Simulation summary

When the gas-phase dissociation SnCl(OH)3 → Sn(OH)3 + Cl is calculated with r²SCAN-D4//ωB97X-D3(BJ) (remark: not checked against measurements), the bond dissociation energy at 0 K is 3.64 eV.